Simulation summary

- AuGaSe2 (Pna2_1, No. 33), (010) surface, thickness t = 8.5 Å: r²SCAN ionisation energy 5.92 eV
- KAuCdS2 (P2/c), (010) surface, 5.3 Å film: GGA-PBEsol ionisation energy 4.82 eV
- Ga3Al2SbN3As3 (P31m, No. 157), (10-10) surface, thickness t = 5.1 Å: GGA-PBEsol ionisation energy 4.74 eV
- ordered CdS0.2Se0.8 (I-4m2, No. 119), (100) surface, thickness t = 6.4 Å: GGA-PBEsol ionisation energy 5.63 eV
- ordered In0.25Ga0.75Se0.75S0.25, neutral missing selenium atom (v_Se) (next to 3 Ga) in a sheet, simulation box of 48 atoms: HISS (remark: doubtful) ionisation energy 6.15 eV
- CaBi2O4 (Fdd2, No. 43), (010) surface, thickness t = 6.0 Å: GGA-PBEsol ionisation energy 5.36 eV
- LaBiO3 (Pnma, No. 62), (100) surface, thickness t = 12.9 Å: BEEF-vdW ionisation energy 5.61 eV
- FrICl2 (R-3m, No. 166), (10-10) surface, thickness t = 10.9 Å: GGA-PBEsol ionisation energy 5.80 eV